Calculations on Al1 Au1 Zr1 (space group P-6m2, #187) with GAM yield an enthalpy of formation of -0.38 eV per atom.